First-principles data

* LiCo2O4 (Fd-3m): DFT (r2SCAN) E_f -1.52 eV per atom
* Mg3Zn16AlO(OH)20F19 (P1): DFT (r2SCAN) net magnetization 0.00 μB/atom
* Ba3V6O17(O2) (P1): DFT (r2SCAN) B0 40 GPa
* Y5Ir13 (P-6m2), neutral V_Ir defect, iridium-rich environment: DFT (r2SCAN) defect formation energy 0.66 eV
* silver bismuth diselenide (Fd-3m): DFT (r2SCAN) calculated density 7.91 g/cm³, E_compound − E_competing phases 0 meV atom⁻¹, E_coh 2.87 eV per atom; vs observed: AgBiSe2 (P-3m1): density 7.95 g/cm³ (300 K, X-ray density)
* AuInO2 (R-3m): r2SCAN+rVV10 shear modulus G 35 GPa, E 96 GPa
* SrIrZn (Cmcm): DFT (r2SCAN) net magnetization 0.00 μB/atom
* CsNi3Sc12Ge3Te12 (P-62m): DFT (r2SCAN) calculated density 4.94 g/cm³, E_compound − E_competing phases 11 meV atom⁻¹, E_coh 4.55 eV per atom, DOS(EF) 0.31 per eV per atom
* Ca2Ag17(02-21) slab (R-3m): DFT (r2SCAN) specific surface energy 0.92 J m⁻²
* TbWN3 (Iba2): hybrid DFT (HSE06) (remark: 4f levels left out) calculated Eg^dir 2.25 eV
* Ba2Sc2O5 (P4/mmm): DFT (r2SCAN) shear modulus G 50 GPa, E 132 GPa
* HoOI (P4/nmm): DFT (r2SCAN) E_f -3.05 eV per atom
* Ta2FeNiGe2 (P2_1/m): DFT (r2SCAN) volume 14.2 A^3/atom
* zinc telluride(001) slab (P4_2/mnm), slab: large: the study of adsorption in HSE06+D4 (starting from r2SCAN+rVV10's structures) adsorption energy E_ads of CO calculated using HSE06 with the D4 dispersion correction -0.40 eV
* rubidium perchlorate (P6_222): r2SCAN+rVV10 net magnetization 0.00 μB/atom
* Mo6ZnGa3N2 (R32), neutral N vacancy, N-rich: DFT (r2SCAN) defect formation energy 0.85 eV
* MgGa3As3Te (R3m): hybrid DFT (HSE06) calculated Eg^dir 1.13 eV, calculated band gap in the presence of spin-orbit coupling 0.96 eV
* BaHgS2(100) slab (Pa-3): r2SCAN+rVV10 ionization potential (IP) 5.68 eV
* Pt3Te (I4/mmm): r2SCAN+rVV10 net magnetization 0.00 μB/atom
* In4AlAs5 (C2): the study of doping limits (r2SCAN, against HSE06's band edges) p-type doping limit above the VBM -0.44 eV, n-type Fermi-level limit below EC -1.00 eV
* Ni26RuPt50Zn (P3): DFT (r2SCAN) (remark: the magnetic order is undecided) net magnetization 0.02 μB/atom
* CsAg2VSe3S (Ama2): DFT (r2SCAN) net magnetization 0.00 μB/atom
* face-centered cubic lanthanum metal: DFT (r2SCAN) net magnetization 0.00 μB/atom
* GeSiO4 (C222_1): DFT-PBEsol calculated bandgap energy 4.33 eV
* Zr7Ni4As8 (Pm): r2SCAN-L E_f -0.95 eV per atom
* BeB2 (P6/mmm), (0001) surface: r2SCAN+rVV10 (remark: perhaps lowered by a distortion) specific surface energy 1.61 J m⁻²
* Ba31O30(OH)Br (Cm): PBE0 volume 21.4 A^3/atom
* ZrSb3 (Pmc2_1): r2SCAN+D4 calculated density 7.40 g/cm³, E_compound − E_competing phases 80 meV atom⁻¹, DOS(EF) 0.33 per eV per atom
* Ba5Ru2O9(O2) (C2/c): r2SCAN+rVV10 volume 15.2 A^3/atom
* Ni3AuGe4 (Pm): DFT (r2SCAN) volume 14.9 A^3/atom
* Zn2AsBr (Pna2_1), Li_Zn defect: the study of a defect (r2SCAN+rVV10, against HSE06's band edges, with one trapped carrier's self-interaction removed) dopant E_form (mid-gap Fermi level) 1.28 eV
* Ba2YNbO6 (Fm-3m), (110) surface: DFT (r2SCAN) specific surface energy 1.39 J m⁻²